DFT results

Q: What does HSE06 on r²SCAN geometries give for an O atom (bonded to 2 In and 1 Ga; 3.58 Å from the defect) at interstitial H (charge -1; as a hydroxyl; nearest metals Ga at 2.4 Å, Ga at 2.5 Å, In at 2.7 Å, Ga at 2.8 Å and In at 3.0 Å) in amorphous In-Ga oxide (In:Ga = 3:1) (remark: such values missed their lab check; a learned potential made the glass; it may ionize in a larger cell; metals trap two of the electrons, and in HSE06 such forms are almost never as stable as charge +1; includes a lasting rearrangement of the glass)?
A: The ¹⁷O quadrupole coupling constant (C_Q) is 3.75 MHz.

Task: estimate the HSE06 on r²SCAN geometries result for an O atom (bonded to 1 In, 1 Ga and 2 Zn; 3.42 Å from the defect) at an O vacancy (charge +2; the missing O was bonded to 1 Ga and 3 Zn; nearest metals Ga at 2.3 Å, Zn at 2.6 Å, Zn at 3.1 Å, Zn at 3.5 Å and Ga at 3.6 Å) in amorphous InGaZnO4 with a low mass density of 5.53 g cm⁻³ (remark: such values missed their lab check; a learned potential made the glass; the sign means little, as η is near 1).
Answer: ¹⁷O quadrupole coupling constant (C_Q) 2.39 MHz

Q: What does r2SCAN give for an O atom (bonded to 3 In and 1 Zn; 3.42 Å from the defect) at an O vacancy (charge +2; the missing O was bonded to 4 In; nearest metals In at 2.1 Å, In at 2.3 Å, In at 2.3 Å, In at 2.6 Å and Zn at 3.0 Å) in amorphous In-Zn oxide (In:Zn = 1:1) (remark: such values missed their lab check; a learned potential made the glass)?
A: The ¹⁷O quadrupole coupling constant (C_Q) is -2.12 MHz and the electric-field-gradient (EFG) asymmetry η is 0.72.

Task: estimate the r2SCAN result for an O atom (bonded to 2 In and 2 Zn at 1.99 to 2.20 Å) in amorphous In-Ga-Zn oxide (In:Ga:Zn = 5:1:6) (defect-free, quenched sample 1) (remark: such values missed their lab check; a learned potential made the glass; the sign means little, as η is near 1).
Answer: ¹⁷O quadrupole coupling constant (C_Q) 2.32 MHz and electric-field-gradient (EFG) asymmetry η 0.90

Task: estimate the r2SCAN result for an O atom (bonded to 2 In and 2 Zn; 2.37 Å from the defect) at interstitial H (charge -1; as a hydroxyl; nearest metals Zn at 2.4 Å, Zn at 2.5 Å, Zn at 2.6 Å, In at 2.8 Å and Zn at 3.1 Å) in In-Ga-Zn oxide (amorphous, 1:1:2 metal atomic ratio) (remark: such values missed their lab check; a learned potential made the glass; it may ionize in a larger cell; metals trap two of the electrons, and in HSE06 such forms are almost never as stable as charge +1).
Answer: ¹⁷O quadrupole coupling constant (C_Q) 0.62 MHz and electric-field-gradient (EFG) asymmetry η 0.62

Q: What does HSE06 on r²SCAN geometries give for an O atom (bonded to 1 In, 1 Ga and 1 Zn; 3.19 Å from the defect) at an O vacancy (charge 0; the missing O was bonded to 3 In and 1 Zn; nearest metals In at 1.9 Å, In at 2.2 Å, Zn at 2.3 Å, In at 2.3 Å and Zn at 3.2 Å) in amorphous In-Ga-Zn oxide (In:Ga:Zn = 4:2:3) (remark: such values missed their lab check; a learned potential made the glass; it may ionize in a larger cell)?
A: The ¹⁷O quadrupole coupling constant (C_Q) is 5.41 MHz.

Task: estimate the LAK on r²SCAN geometries result for an O atom (bonded to 1 In and 2 Ga at 1.87 to 2.08 Å) in In-Ga-Zn oxide (amorphous, 1:4:1 metal atomic ratio) (pristine structure from quench run 2) (remark: such values missed their lab check; a learned potential made the glass).
Answer: ¹⁷O quadrupole coupling constant (C_Q) 5.29 MHz

Task: estimate the HSE06 on r²SCAN geometries result for an O atom (bonded to 3 Ga; 3.86 Å from the defect) at interstitial H (charge +1; as a hydroxyl; nearest metals Ga at 2.3 Å, Zn at 2.7 Å, In at 2.7 Å, Ga at 2.9 Å and In at 2.9 Å) in In-Ga-Zn oxide (amorphous, 1:3:2 metal atomic ratio) (remark: such values missed their lab check; a learned potential made the glass).
Answer: ¹⁷O quadrupole coupling constant (C_Q) 6.70 MHz

Task: estimate the HSE06 on r²SCAN geometries result for an O atom (bonded to 2 Ga and 1 Zn; 3.13 Å from the defect) at interstitial H (charge -1; as a hydroxyl; nearest metals Zn at 2.4 Å, Ga at 2.5 Å, Zn at 2.6 Å, Ga at 2.7 Å and Zn at 2.7 Å) in In-Ga-Zn oxide (amorphous, 1:2:1 metal atomic ratio) (remark: such values missed their lab check; a learned potential made the glass; it may ionize in a larger cell; metals trap two of the electrons, and in HSE06 such forms are almost never as stable as charge +1).
Answer: ¹⁷O quadrupole coupling constant (C_Q) 5.16 MHz

Task: estimate the HSE06 on r²SCAN geometries result for an O atom (bonded to 2 In and 1 Ga; 3.02 Å from the defect) at interstitial H (charge -1; as a hydroxyl; nearest metals In at 2.4 Å, Ga at 2.5 Å, In at 2.5 Å, In at 2.7 Å and Ga at 3.0 Å) in amorphous indium gallium oxide with an atomic In:Ga ratio of 1:1 (remark: such values missed their lab check; a learned potential made the glass; metals trap two of the electrons, and in HSE06 such forms are almost never as stable as charge +1; includes a lasting rearrangement of the glass).
Answer: ¹⁷O quadrupole coupling constant (C_Q) 4.56 MHz

Q: What does LAK on r²SCAN geometries give for an O atom (neighbours Ga at 1.87 Å (which has 4 O), In at 2.15 Å (5 O), In at 2.17 Å (5 O); 2.83 Å from the defect) at an O vacancy holding one H (charge +1; as H on metal; the missing O was bonded to 1 In, 1 Ga and 2 Zn; nearest metals Zn at 2.0 Å, Zn at 2.0 Å, In at 2.5 Å, Ga at 2.9 Å and Ga at 3.2 Å) in In-Ga-Zn oxide (amorphous, 3:1:2 metal atomic ratio) (remark: such values missed their lab check; a learned potential made the glass)?
A: The ¹⁷O quadrupole coupling constant (C_Q) is 3.81 MHz and the electric-field-gradient (EFG) asymmetry η is 0.43.

Q: What does HSE06 on r²SCAN geometries give for an O atom (bonded to 2 In and 1 Zn; 3.17 Å from the defect) at an O vacancy holding one H (charge +1; as H on metal; the missing O was bonded to 4 In; nearest metals In at 2.0 Å, In at 2.3 Å, In at 2.5 Å, In at 2.7 Å and In at 3.6 Å) in In-Ga-Zn oxide (amorphous, 2:1:1 metal atomic ratio) (remark: such values missed their lab check; a learned potential made the glass)?
A: The ¹⁷O quadrupole coupling constant (C_Q) is 5.31 MHz.

Q: What does HSE06 on r²SCAN geometries give for an O atom (neighbours In at 2.06 Å (which has 4 O), In at 2.21 Å (4 O), In at 2.24 Å (5 O); 2.84 Å from the defect) at an O vacancy (charge 0; the missing O was bonded to 3 In; nearest metals In at 1.7 Å, In at 2.0 Å, In at 2.6 Å, In at 3.8 Å and In at 3.8 Å) in a-In2O3 (remark: such values missed their lab check; a learned potential made the glass; it may ionize in a larger cell)?
A: The ¹⁷O quadrupole coupling constant (C_Q) is 5.54 MHz and the electric-field-gradient (EFG) asymmetry η is 0.26.